First-principles data

Calculations on Cr1 Na1 O4 Ti1 (space group Pnma) with r²SCAN yield a theoretical E_g of 1.49 eV.

Calculations on O13 Ru3 Sr3 (space group P-1) with HSE06 yield a theoretical E_g of 0.00 eV.